Relaxed structures from a DFT study of these cases:
- F on N's site with added H near the interface of SiO2 on the polar faces of GaN
- F on N's site near the interface of SiO2 on the polar faces of GaN

They can include metastable forms and reference structures, such as a clean host or a free molecule. Learned potentials proposed many of the starting structures, and made any amorphous part.

A periodic cell (FGa79H7N74O73Si33, net moment 1 μB), relaxed in r2SCAN:
267
Lattice="11.4786 0 0 -0.4415 11.4701 0 0.483 -0.349 25.1699" pbc="T T T"
N 2.28 8.849 0.422
N 8.438 7.198 0.501
N 4.576 11.109 0.583
N 9.359 4.178 0.689
N 6.225 4.878 0.727
N 3.193 5.733 0.688
N 0.093 6.478 0.7
N 5.393 8.015 0.66
N 1.864 0.458 0.833
N 0.984 3.466 0.836
N 10.687 9.558 0.82
N 7.704 10.35 0.833
N 10.295 1.183 0.896
N 7.184 1.914 0.872
N 4.077 2.717 0.936
Ga 7.992 5.428 1.248
Ga 1.854 7.062 1.247
Ga 10.231 7.731 1.246
Ga 4.052 9.345 1.2
Ga 3.696 0.875 1.328
Ga 11.1 4.738 1.35
Ga 4.967 6.207 1.332
Ga 7.178 8.545 1.311
Ga 1.006 10.087 1.308
Ga 6.739 0.106 1.371
Ga 8.958 2.426 1.424
Ga 2.738 3.996 1.415
Ga 0.544 1.7 1.491
Ga 5.853 3.166 1.476
Ga 9.435 10.886 1.488
N 8.032 5.486 3.243
N 1.868 7.044 3.232
N 10.227 7.769 3.24
N 4.073 9.312 3.2
N 6.737 0.111 3.332
N 3.656 0.877 3.308
N 2.744 3.972 3.348
N 11.125 4.72 3.312
N 4.946 6.264 3.265
N 7.172 8.53 3.267
N 1 10.064 3.269
N 0.563 1.672 3.411
N 8.935 2.431 3.38
N 5.841 3.158 3.387
N 9.4 10.841 3.413
Ga 9.356 4.232 3.944
Ga 6.253 4.976 3.885
Ga 3.186 5.768 3.925
Ga 0.098 6.52 3.901
Ga 8.483 7.254 3.922
Ga 5.394 8.044 3.902
Ga 2.331 8.811 3.917
Ga 10.725 9.535 3.942
Ga 4.526 11.073 3.944
Ga 1.894 0.369 3.954
Ga 10.272 1.164 4.022
Ga 7.172 1.891 3.992
Ga 4.058 2.665 3.974
Ga 0.981 3.468 3.986
Ga 7.619 10.307 3.967
N 6.198 4.967 5.8
N 1.881 0.371 5.906
N 7.168 1.909 5.934
N 4.05 2.671 5.924
N 0.978 3.456 5.918
N 9.347 4.243 5.919
N 3.194 5.758 5.871
N 0.105 6.517 5.88
N 8.483 7.246 5.912
N 5.421 8.039 5.875
N 2.343 8.821 5.875
N 10.736 9.546 5.895
N 7.629 10.307 5.926
N 4.54 11.081 5.904
N 10.275 1.16 5.973
Ga 7.942 5.463 6.426
Ga 3.642 0.871 6.548
Ga 8.928 2.446 6.537
Ga 5.826 3.195 6.515
Ga 2.74 3.985 6.537
Ga 11.14 4.73 6.534
Ga 4.95 6.267 6.534
Ga 1.89 7.039 6.504
Ga 10.258 7.784 6.546
Ga 9.409 10.81 6.546
Ga 6.745 0.118 6.564
Ga 0.592 1.664 6.565
Ga 7.175 8.532 6.575
Ga 4.109 9.302 6.564
Ga 1.015 10.07 6.571
H 7.302 5.234 7.946
N 1.931 7.053 8.428
N 6.777 0.14 8.516
N 3.658 0.874 8.495
N 0.623 1.661 8.527
N 8.935 2.466 8.475
N 5.829 3.179 8.471
N 2.759 3.998 8.479
N 11.231 4.698 8.477
N 4.959 6.29 8.501
N 10.33 7.861 8.497
N 7.216 8.544 8.545
N 4.158 9.303 8.514
N 1.064 10.1 8.54
N 9.45 10.806 8.5
Ga 10.294 1.146 9.033
Ga 0.179 6.532 9.03
Ga 7.17 1.942 9.147
Ga 4.049 2.682 9.061
F 8.765 5.728 9.098
Ga 1.937 0.387 9.237
Ga 1.056 3.438 9.198
Ga 6.094 4.93 9.212
Ga 3.197 5.778 9.17
Ga 2.39 8.8 9.175
Ga 10.825 9.589 9.228
Ga 7.675 10.371 9.182
Ga 4.556 11.093 9.163
Ga 9.64 4.036 9.277
Ga 5.455 8.037 9.258
Ga 8.648 7.601 9.369
N 10.258 1.181 10.912
N 4.019 2.757 10.942
N 0.246 6.515 10.893
N 7.162 1.96 11.087
N 3.262 5.759 11.086
N 2.415 8.798 11.084
N 7.762 10.37 11.126
N 4.567 11.147 11.099
N 0.946 3.422 11.22
N 9.432 4.162 11.157
N 6.266 4.959 11.187
N 5.523 8.044 11.212
N 1.959 0.406 11.29
N 8.567 7.336 11.272
N 10.832 9.501 11.261
Ga 6.796 0.152 11.703
Ga 3.793 1.029 11.73
Ga 0.467 1.561 11.722
Ga 8.94 2.383 11.734
Ga 5.751 3.112 11.725
Ga 11.18 4.846 11.678
Ga 8.068 5.466 11.734
Ga 9.562 10.899 11.708
Ga 2.767 4.003 11.8
Ga 1.95 7.026 11.78
Ga 10.423 7.613 11.753
Ga 4.948 6.305 11.94
Ga 7.249 8.638 11.939
Ga 4.149 9.346 11.887
Ga 1.162 10.018 11.923
O 10.682 6.045 13.109
O 10.968 0.325 13.211
O 4.908 2.072 13.208
H 2.768 3.962 13.322
H 1.728 6.899 13.286
O 6.739 -0.052 13.468
O 8.962 1.994 13.493
O 8.199 5.335 13.531
O 7.41 8.989 13.716
O 1.427 9.745 13.692
O 4.817 6.364 13.773
Si 9.852 0.924 14.301
Si 9.605 5.59 14.258
Si 7.09 10.411 14.433
Si 4.969 2.443 14.814
O 8.53 11.128 14.824
O 6.076 3.648 14.885
O 3.185 8.088 14.942
Si 2.389 9.496 14.95
O 10.109 4.254 14.992
O 3.512 10.681 14.996
Si 3.96 6.683 15.111
O 3.512 2.93 15.323
O 2.84 5.503 15.324
O 9.623 6.849 15.277
O 10.627 1.689 15.497
O 0.98 3.553 15.676
O 6.09 10.274 15.715
O 5.424 1.222 15.758
Si 2.502 4.044 15.927
Si 10.901 3.225 15.953
O 7.401 5.824 16.039
Si 4.723 11.103 15.992
Si 6.795 4.304 16.184
O 1.533 9.552 16.314
O 4.827 6.78 16.522
Si 8.528 6.95 16.451
O 7.912 3.274 16.726
O 8.179 8.523 16.676
O 10.494 9.879 16.868
O 5.641 4.438 17.32
O 10.364 3.363 17.493
O 2.635 4.114 17.515
Si 0.491 9.594 17.514
Si 9.015 9.655 17.501
O 4.242 10.817 17.508
O 8.1 10.976 17.703
Si 5.287 5.939 17.851
O 9.135 6.474 17.874
Si 8.834 3.201 18.067
O 0.51 8.173 18.316
O 0.911 10.799 18.536
O 6.617 6.438 18.685
O 8.596 1.82 18.856
Si 2.758 4.877 18.915
O 4.071 5.835 18.906
Si 4.883 -0.166 19.037
Si 8.013 0.322 19.017
O 9.371 9.196 19.023
O 8.364 4.367 19.102
Si 8.148 5.977 19.065
O 6.423 0.297 19.173
O 1.468 5.811 19.2
O 3.987 1.166 19.288
Si 0.994 7.305 19.598
O 2.916 3.672 19.961
O 4.034 10.053 20.014
Si 1.194 -0.126 20.061
O 2.265 8.06 20.248
O 1.633 1.419 20.274
Si 3.117 2.11 20.286
Si 9.435 10.104 20.372
O 8.149 11.076 20.361
O 8.605 6.629 20.463
O 10.697 11.106 20.491
O 11.241 7.124 20.66
Si 2.871 9.391 20.943
O 1.691 10.491 21.06
Si 9.78 7.364 21.302
O 9.498 8.95 21.489
O 3.939 2.193 21.674
O 5.349 0.034 22.308
O 3.237 8.946 22.473
Si 4.82 1.463 22.792
O 9.667 6.745 22.825
O 5.731 8.947 23.369
O 4.904 4.462 23.483
O 11.052 4.566 23.529
O 2.308 5.037 23.528
O 1.109 7.635 23.49
O 6.03 2.227 23.567
O 9.756 2.21 23.608
O 8.351 4.403 23.617
O 6.965 6.549 23.634
O 1.105 1.187 23.717
O 7.777 -0.26 23.789
O 4.265 6.902 23.776
O 8.308 8.623 23.821
Si 2.267 8.697 23.768
O 9.902 10.638 23.816
Ga 5.59 10.684 23.754
O 3.687 0.997 23.931
Ga 6.588 3.996 23.943
Ga 0.741 5.887 23.904
Si 8.519 7.037 23.928
O 1.596 10.186 23.865
Si 9.776 3.751 24.032
Ga 10.841 0.881 24.09
Si 3.757 5.375 24.06
Si 5.726 7.551 24.057
Si 2.289 0.264 24.241
Si 8.434 10.157 24.231
H 7.652 1.523 25.015
H 1.471 3.06 24.982
H 11.114 9.331 24.973
H 4.628 2.391 25.091

A periodic cell (FGa79H7N74O73Si33, net moment 1 μB), relaxed in r2SCAN:
267
Lattice="11.4786 0 0 -0.4415 11.4701 0 0.483 -0.349 25.1699" pbc="T T T"
N 2.317 8.837 0.422
N 8.473 7.19 0.495
N 4.606 11.102 0.59
N 9.399 4.168 0.677
N 6.264 4.871 0.73
N 3.239 5.723 0.701
N 0.136 6.474 0.687
N 5.424 8.001 0.671
N 1.905 0.45 0.833
N 1.036 3.451 0.816
N 10.724 9.55 0.807
N 7.734 10.346 0.831
N 10.335 1.168 0.876
N 7.202 1.911 0.869
N 4.128 2.711 0.951
Ga 8.031 5.419 1.243
Ga 1.896 7.052 1.248
Ga 10.27 7.722 1.231
Ga 4.086 9.337 1.206
Ga 3.733 0.872 1.337
Ga 11.153 4.726 1.315
Ga 7.21 8.539 1.308
Ga 1.042 10.078 1.303
Ga 6.769 0.101 1.373
Ga 8.988 2.403 1.388
Ga 2.783 3.985 1.42
Ga 5.013 6.193 1.359
Ga 0.579 1.692 1.478
Ga 5.895 3.176 1.509
Ga 9.47 10.873 1.477
N 8.082 5.476 3.239
N 1.915 7.033 3.233
N 10.268 7.76 3.223
N 4.107 9.303 3.207
N 6.764 0.107 3.332
N 3.694 0.88 3.318
N 8.962 2.394 3.337
N 11.19 4.71 3.267
N 5.004 6.243 3.303
N 7.202 8.523 3.264
N 1.035 10.056 3.265
N 0.598 1.663 3.397
N 5.885 3.181 3.425
N 2.792 3.965 3.353
N 9.432 10.822 3.4
Ga 9.425 4.192 3.86
Ga 3.231 5.759 3.94
Ga 0.136 6.507 3.88
Ga 8.524 7.253 3.901
Ga 5.427 8.037 3.918
Ga 2.362 8.803 3.917
Ga 10.758 9.523 3.935
Ga 4.556 11.066 3.949
Ga 1.927 0.362 3.95
Ga 10.306 1.146 3.999
Ga 7.204 1.886 3.991
Ga 4.102 2.666 3.996
Ga 1.026 3.456 3.972
Ga 6.33 4.984 3.96
Ga 7.648 10.302 3.961
N 9.462 4.158 5.778
N 1.911 0.363 5.902
N 10.308 1.128 5.946
N 7.184 1.909 5.932
N 4.105 2.683 5.95
N 1.035 3.437 5.903
N 6.346 4.996 5.935
N 3.248 5.751 5.888
N 0.134 6.507 5.859
N 8.518 7.256 5.884
N 5.439 8.032 5.892
N 2.362 8.814 5.874
N 10.758 9.531 5.893
N 7.643 10.304 5.918
N 4.557 11.076 5.908
Ga 8.162 5.431 6.381
Ga 0.612 1.652 6.549
Ga 8.963 2.415 6.492
Ga 11.19 4.705 6.487
Ga 1.916 7.03 6.496
Ga 10.276 7.772 6.532
Ga 9.425 10.794 6.538
Ga 6.759 0.118 6.563
Ga 3.667 0.876 6.551
Ga 5.878 3.214 6.563
Ga 2.774 3.981 6.552
Ga 5 6.263 6.588
Ga 7.192 8.53 6.577
Ga 4.121 9.298 6.571
Ga 1.03 10.064 6.567
H 8.652 5.091 7.915
N 8.923 2.416 8.427
N 11.199 4.702 8.44
N 1.885 7.063 8.419
N 6.744 0.169 8.514
N 3.641 0.885 8.497
N 0.608 1.657 8.507
N 5.843 3.261 8.521
N 2.729 4 8.495
N 4.909 6.292 8.546
N 10.221 7.785 8.498
N 7.161 8.607 8.54
N 4.123 9.311 8.52
N 1.017 10.083 8.537
N 9.432 10.793 8.491
Ga 10.28 1.144 9.009
Ga 0.139 6.523 9.01
Ga 7.154 1.964 9.148
Ga 4.03 2.689 9.077
Ga 9.486 4.121 9.068
Ga 1.906 0.382 9.226
Ga 1.004 3.434 9.189
Ga 3.131 5.794 9.182
Ga 2.356 8.805 9.177
Ga 10.769 9.553 9.222
Ga 7.646 10.399 9.17
Ga 4.534 11.099 9.164
F 7.531 5.925 9.27
Ga 5.417 8.049 9.275
Ga 8.522 7.583 9.377
Ga 5.898 4.941 9.45
N 10.213 1.198 10.882
N 0.201 6.532 10.871
N 3.968 2.758 10.96
N 9.316 4.25 10.977
N 7.111 1.982 11.088
N 3.199 5.769 11.107
N 2.374 8.805 11.084
N 7.722 10.386 11.117
N 4.531 11.151 11.099
N 0.874 3.431 11.204
N 5.482 8.039 11.234
N 1.909 0.409 11.271
N 8.529 7.342 11.288
N 10.786 9.507 11.255
N 6.129 4.934 11.378
Ga 8.904 2.441 11.648
Ga 11.084 4.854 11.588
Ga 6.762 0.169 11.691
Ga 3.737 1.019 11.719
Ga 0.416 1.568 11.715
Ga 7.973 5.481 11.741
Ga 10.376 7.619 11.743
Ga 9.52 10.919 11.687
Ga 5.687 3.09 11.817
Ga 2.697 4.005 11.803
Ga 1.887 7.037 11.785
Ga 7.209 8.658 11.941
Ga 4.108 9.352 11.896
Ga 1.118 10.027 11.915
Ga 4.862 6.323 12.027
O 10.634 6.009 13.07
O 10.956 0.368 13.182
O 4.844 2.056 13.24
H 2.695 3.957 13.328
H 1.658 6.943 13.293
O 9.001 2.096 13.424
O 6.701 -0.009 13.459
O 8.181 5.265 13.523
O 7.388 9.033 13.711
O 1.399 9.787 13.687
O 4.753 6.419 13.847
Si 9.576 5.581 14.244
Si 9.834 0.993 14.255
Si 7.065 10.459 14.417
Si 4.924 2.452 14.838
O 8.501 11.202 14.771
O 6.032 3.658 14.885
O 10.095 4.295 15.042
O 3.091 8.109 15.003
Si 2.346 9.542 14.956
O 3.504 10.695 14.983
Si 3.886 6.718 15.177
O 9.562 6.874 15.225
O 3.473 2.947 15.341
O 2.784 5.522 15.378
O 10.594 1.721 15.48
O 0.954 3.558 15.729
O 6.082 10.312 15.709
O 5.391 1.242 15.787
Si 10.873 3.24 15.978
Si 2.472 4.053 15.969
O 7.343 5.859 16.014
Si 4.702 11.117 15.992
Si 6.754 4.333 16.174
O 1.493 9.661 16.316
Si 8.488 6.968 16.421
O 4.759 6.821 16.582
O 7.88 3.313 16.72
O 8.154 8.541 16.673
O 10.46 9.902 16.87
O 5.605 4.466 17.314
O 10.329 3.353 17.516
Si 0.458 9.633 17.519
Si 8.986 9.67 17.505
O 4.215 10.816 17.504
O 2.638 4.098 17.554
O 8.066 10.987 17.702
O 9.1 6.472 17.839
Si 5.252 5.954 17.881
Si 8.791 3.216 18.068
O 0.507 8.192 18.289
O 0.862 10.819 18.568
O 6.593 6.456 18.692
O 8.541 1.835 18.852
Si 2.737 4.873 18.949
Si 4.847 -0.154 19.028
Si 7.975 0.333 19.015
O 4.058 5.82 18.959
O 9.354 9.217 19.026
O 8.332 4.382 19.105
Si 8.127 5.991 19.051
O 6.385 0.308 19.173
O 1.445 5.819 19.19
O 3.947 1.178 19.275
Si 0.981 7.321 19.575
O 2.867 3.674 20.007
O 4.004 10.071 20.011
Si 1.165 -0.127 20.1
O 2.261 8.06 20.226
O 1.623 1.41 20.332
Si 3.102 2.11 20.308
O 8.599 6.646 20.441
Si 9.405 10.121 20.38
O 8.118 11.091 20.358
O 10.666 11.12 20.532
O 11.228 7.161 20.638
Si 2.857 9.385 20.938
O 1.659 10.464 21.078
Si 9.768 7.378 21.287
O 9.46 8.958 21.489
O 3.97 2.186 21.669
O 5.37 0.024 22.314
O 3.259 8.927 22.453
Si 4.851 1.46 22.791
O 9.673 6.744 22.804
O 5.745 8.94 23.387
O 4.939 4.454 23.488
O 11.08 4.574 23.516
O 2.345 5.02 23.543
O 1.142 7.63 23.482
O 6.067 2.22 23.561
O 9.801 2.206 23.596
O 8.383 4.396 23.613
O 6.987 6.539 23.639
O 1.144 1.168 23.705
O 7.803 -0.267 23.786
O 4.289 6.893 23.783
O 8.322 8.614 23.83
Si 2.307 8.683 23.763
O 9.927 10.626 23.805
Ga 5.615 10.68 23.76
O 3.722 1.007 23.938
Ga 6.622 3.988 23.948
Ga 0.781 5.883 23.895
Si 8.541 7.029 23.925
O 1.649 10.177 23.868
Si 9.812 3.747 24.02
Ga 10.879 0.866 24.07
Si 3.794 5.364 24.072
Si 5.75 7.54 24.069
Si 2.331 0.257 24.242
Si 8.459 10.15 24.229
H 7.637 1.526 25.014
H 1.541 3.041 24.963
H 11.154 9.324 24.96
H 4.693 2.385 25.106

A periodic cell (FGa79H7N74O73Si33, charge +2, net moment 1 μB), relaxed in r2SCAN:
267
Lattice="11.4786 0 0 -0.4415 11.4701 0 0.483 -0.349 25.1699" pbc="T T T"
N 2.309 8.841 0.419
N 8.47 7.192 0.493
N 4.601 11.095 0.566
N 9.399 4.174 0.683
N 3.227 5.735 0.686
N 0.13 6.475 0.681
N 5.418 8.011 0.65
N 1.891 0.451 0.828
N 1.02 3.455 0.81
N 6.257 4.87 0.768
N 10.719 9.554 0.803
N 7.74 10.344 0.829
N 10.335 1.167 0.87
N 7.196 1.92 0.907
N 4.128 2.716 0.979
Ga 8.036 5.427 1.22
Ga 1.885 7.062 1.232
Ga 10.27 7.728 1.21
Ga 4.076 9.337 1.184
Ga 6.763 0.086 1.328
Ga 3.724 0.86 1.287
Ga 11.146 4.736 1.313
Ga 4.995 6.215 1.324
Ga 7.204 8.542 1.282
Ga 1.036 10.08 1.29
Ga 9.002 2.41 1.367
Ga 2.763 4.001 1.382
Ga 0.575 1.694 1.469
Ga 5.89 3.179 1.541
Ga 9.47 10.877 1.469
N 8.091 5.494 3.241
N 1.905 7.041 3.232
N 10.274 7.773 3.213
N 4.096 9.309 3.203
N 6.756 0.082 3.303
N 3.676 0.856 3.288
N 8.989 2.413 3.332
N 2.756 3.988 3.326
N 11.172 4.721 3.282
N 4.975 6.271 3.278
N 7.189 8.527 3.25
N 1.028 10.058 3.264
N 0.6 1.671 3.399
N 9.428 10.832 3.403
N 5.873 3.175 3.526
Ga 1.913 0.354 3.942
Ga 7.269 1.819 3.906
Ga 3.993 2.64 3.898
Ga 9.419 4.207 3.877
Ga 6.323 5.059 3.863
Ga 3.213 5.772 3.927
Ga 0.131 6.519 3.878
Ga 8.533 7.29 3.868
Ga 5.415 8.056 3.904
Ga 2.354 8.808 3.912
Ga 10.757 9.531 3.928
Ga 7.648 10.295 3.946
Ga 4.547 11.065 3.933
Ga 10.318 1.148 3.999
Ga 1.002 3.468 3.972
N 9.42 4.201 5.846
N 1.905 0.371 5.906
N 7.223 1.868 5.879
N 4.039 2.67 5.89
Ga 5.851 3.153 5.877
N 1.016 3.453 5.912
N 6.317 5.005 5.891
N 3.245 5.755 5.886
N 0.132 6.515 5.869
N 8.52 7.296 5.854
N 5.434 8.032 5.893
N 2.36 8.821 5.884
N 10.756 9.546 5.893
N 7.641 10.312 5.916
N 4.556 11.084 5.909
N 10.301 1.15 5.956
Ga 8.116 5.496 6.259
Ga 8.963 2.433 6.509
Ga 11.181 4.725 6.511
Ga 1.915 7.036 6.499
Ga 10.284 7.788 6.534
Ga 9.424 10.806 6.534
Ga 6.757 0.108 6.564
Ga 3.656 0.871 6.551
Ga 0.611 1.663 6.556
Ga 2.757 3.998 6.552
Ga 4.983 6.269 6.591
Ga 7.188 8.542 6.556
Ga 4.117 9.304 6.568
Ga 1.024 10.073 6.568
H 6.038 3.708 7.813
F 8.449 5.529 8.223
N 8.921 2.453 8.443
N 1.917 7.053 8.432
N 6.766 0.171 8.524
N 3.659 0.923 8.502
N 0.615 1.669 8.518
N 2.738 4.016 8.496
N 11.183 4.706 8.465
N 10.244 7.798 8.501
N 7.186 8.56 8.532
N 4.133 9.328 8.545
N 1.022 10.097 8.55
N 9.435 10.803 8.491
N 4.968 6.285 8.56
N 5.884 3.337 8.745
Ga 10.289 1.147 9.02
Ga 0.156 6.528 9.019
Ga 4.033 2.735 9.106
Ga 4.546 11.142 9.143
Ga 1.917 0.399 9.24
Ga 7.192 1.953 9.19
Ga 1.014 3.446 9.206
Ga 9.538 4.084 9.186
Ga 3.186 5.786 9.207
Ga 5.445 8.042 9.242
Ga 2.341 8.803 9.151
Ga 10.764 9.553 9.226
Ga 7.671 10.369 9.178
Ga 8.523 7.438 9.307
Ga 6.159 5.123 9.573
N 10.219 1.199 10.894
N 0.217 6.531 10.879
N 3.986 2.762 10.983
N 7.116 1.967 11.123
N 9.342 4.228 11.065
N 3.219 5.776 11.13
N 2.37 8.81 11.095
N 7.735 10.37 11.121
N 4.53 11.163 11.119
N 0.893 3.435 11.224
N 8.515 7.284 11.23
N 1.922 0.416 11.286
N 5.471 8.058 11.264
N 10.788 9.497 11.262
N 6.146 4.958 11.506
Ga 4.117 9.36 11.521
Ga 11.116 4.861 11.645
Ga 6.794 0.16 11.73
Ga 0.421 1.572 11.738
Ga 8.911 2.42 11.707
Ga 10.37 7.605 11.739
Ga 9.532 10.918 11.703
Ga 3.736 1.048 11.778
Ga 2.715 4.006 11.831
Ga 7.995 5.463 11.826
Ga 1.886 7.019 11.807
Ga 5.697 3.097 11.854
Ga 7.247 8.639 11.936
Ga 1.096 10.047 11.935
Ga 4.854 6.311 12.1
O 10.64 6.059 13.08
O 10.966 0.36 13.187
O 4.86 2.015 13.252
H 1.674 6.97 13.315
H 2.731 3.955 13.354
O 6.644 -0.184 13.459
O 8.948 2.016 13.46
O 8.225 5.268 13.591
O 7.424 8.937 13.715
O 1.485 9.799 13.669
O 4.757 6.483 13.892
Si 9.832 0.946 14.284
Si 9.631 5.58 14.292
Si 7.081 10.358 14.439
O 8.51 11.129 14.743
Si 4.958 2.425 14.862
O 6.05 3.646 14.88
O 10.195 4.254 14.982
O 3.047 8.084 15.03
Si 2.364 9.546 14.989
O 3.578 10.639 14.957
Si 3.871 6.711 15.231
O 9.624 6.84 15.298
O 3.508 2.909 15.363
O 2.803 5.478 15.379
O 10.588 1.683 15.497
O 0.998 3.478 15.747
O 6.112 10.243 15.741
O 5.457 1.201 15.771
Si 10.908 3.204 15.984
Si 2.501 4.012 15.997
O 7.35 5.874 16.024
Si 4.744 11.083 16.005
Si 6.766 4.344 16.174
O 1.5 9.73 16.321
Si 8.506 6.962 16.457
O 4.74 6.825 16.624
O 7.903 3.332 16.71
O 8.179 8.538 16.673
O 10.47 9.912 16.865
O 5.606 4.468 17.302
O 10.341 3.358 17.504
Si 0.462 9.656 17.53
Si 9.001 9.671 17.513
O 4.211 10.826 17.504
O 2.663 4.086 17.576
O 8.071 10.981 17.699
Si 5.254 5.942 17.91
O 9.103 6.472 17.877
Si 8.804 3.216 18.066
O 0.533 8.205 18.276
O 0.85 10.836 18.586
O 6.596 6.439 18.714
O 8.554 1.829 18.834
Si 4.849 -0.144 19.035
Si 7.98 0.332 19.009
Si 2.736 4.87 18.97
O 4.069 5.8 18.992
O 9.379 9.224 19.032
O 8.341 4.368 19.115
Si 8.128 5.976 19.079
O 6.389 0.313 19.16
O 1.447 5.826 19.179
O 3.95 1.185 19.302
Si 0.988 7.329 19.567
O 2.847 3.678 20.035
O 4.009 10.075 20.011
Si 1.16 -0.12 20.122
O 2.267 8.059 20.232
Si 3.094 2.116 20.331
O 1.619 1.413 20.362
Si 9.407 10.124 20.389
O 8.117 11.09 20.355
O 8.597 6.628 20.472
O 11.23 7.176 20.628
O 10.664 11.122 20.567
Si 2.86 9.389 20.933
O 1.662 10.465 21.088
Si 9.774 7.382 21.286
O 9.446 8.957 21.497
O 3.957 2.205 21.7
O 5.374 0.05 22.3
O 3.259 8.941 22.458
Si 4.844 1.471 22.805
O 9.694 6.748 22.814
O 5.758 8.937 23.349
O 4.942 4.458 23.5
O 11.084 4.557 23.518
O 2.339 5.02 23.532
O 1.133 7.631 23.483
O 6.054 2.219 23.608
O 9.772 2.2 23.623
O 8.38 4.41 23.645
O 6.987 6.531 23.636
O 1.14 1.183 23.703
Si 2.295 8.69 23.749
Ga 5.617 10.673 23.718
O 7.799 -0.26 23.813
O 4.286 6.901 23.768
O 8.313 8.609 23.837
O 9.928 10.622 23.802
Ga 6.62 3.988 23.948
Ga 0.773 5.883 23.873
Si 8.544 7.024 23.913
O 1.626 10.177 23.872
Ga 10.876 0.864 24.048
O 3.726 0.994 23.96
Si 9.81 3.746 24.021
Si 5.75 7.543 24.038
Si 3.786 5.374 24.051
Si 2.319 0.257 24.232
Si 8.461 10.147 24.221
H 7.609 1.562 25.05
H 1.507 3.044 24.955
H 11.149 9.334 24.956
H 4.74 2.401 25.134
